Hf3S8Zr (R-3m, rhombohedral), at the lattice parameters of Hf3VS8 by rev-vdW-DF2 -> nearest-neighbor distance averaged over all atoms 2.523 Å, average distance from the Zr site to its 6 nearest neighbors 2.541 Å
Ni2Se6V (C2/m, monoclinic), at the lattice parameters of VNi2Te6 by r2SCAN+rVV10 -> nearest-neighbor distance averaged over all atoms 2.456 Å, average distance from the Se site to its 3 nearest neighbors 2.492 Å